Within r²SCAN, the (100) YSc₄O surface (space group Cmcm, orthorhombic) (top layer YSc₄O, then YSc₄O) is found to have a surface energy per unit area of 1.05 J m-2.